First-principles data

Task: estimate the r2SCAN meta-GGA result for IrRh5S8 (I-4m2, no. 119).
Answer: calculated gap between filled and empty levels 0.000 eV

Q: What does optB86b-vdW give for Pb-site In in PbSe2Sr (P4/mmm, no. 123) (1 in 8) (remark: doubtful)?
A: The net spin moment of the cell is 0.463 μB and the largest spin moment on one atom is 0.100 μB.

Q: What does DFT-LDA give for Al2Co3Ga(110) surface (P4/mmm, no. 123) (8.0 Å film)?
A: The work function is 5.11 eV.

Task: estimate the HSE12s result for PtCu2 (I41/amd).
Answer: density of states within about 0.4 eV of the Fermi level 0.270 states/eV per atom

Q: What does SevenNet-l3i5 (machine-learned potential) give for Al-site Zn in AlAsInSb (R3m, no. 160) (1 in 7)?
A: The substitution energy is 0.07 eV.

Q: What does r2SCAN-L give for CrIr5(10-10) surface (P-62m, no. 189) (16.2 Å film) (remark: doubtful: it includes the strain energy of another functional's geometry)?
A: The surface energy is 3.14 J/m2.

Q: What does DD-RSH-CAM give for the neutral H vacancy in AgCaH6Rh (F-43m, no. 216) (72-atom cell) (remark: doubtful)?
A: The calculated widest gap near the Fermi level is 1.528 eV.

Q: What does DFT-LDA give for the neutral Si vacancy in ordered Ge0.8Si0.2 (I4_1/amd, no. 141) (50-atom cell)?
A: The largest spin moment on one atom is 0.000 μB.

Task: estimate the r2SCAN meta-GGA result for PtSi3Y2 (P6/mmm, no. 191).
Answer: lattice constant a 8.099 Å and lattice constant c 4.117 Å

Task: estimate the rVV10 result for a (10-10)-oriented film of AlO3Si (about 8 Å thick (on the ordered crystal's own axes)).
Answer: ionization potential 6.11 eV

Task: estimate the r2SCAN+rVV10 result for Re substituting for Hf in HfO2 (P42/nmc) (1 in 16).
Answer: substitution energy 8.55 eV

Q: What does DFT (PBEsol) give for Br2Yb(010) surface (Pnnm, no. 58) (10.2 Å film) (remark: 4f levels left out)?
A: The electron affinity is 2.93 eV.

Q: What does r2SCAN+SOC give for Al5AsGa3N7 (Cm, no. 8)?
A: The density of states within about 0.4 eV of the Fermi level is 0.026 states/eV per atom.

Task: estimate the evGW0@r2SCAN result for RbKZnSi (Amm2).
Answer: calculated band gap 1.22 eV

Q: What does DFT (PBEsol) give for FeMnP2Zr (I-4m2, no. 119)?
A: The lattice constant a is 3.749 Å and the lattice constant c is 9.026 Å.

Q: What does r2SCAN meta-GGA give for In2AlGa2P4As (Cm)?
A: The hole mass (harmonic mean over directions) is 0.345 m_e and the energy of mixing from In2Al3P4As and In2Ga3P4As in the Imm2 structure is -0.940 meV/atom.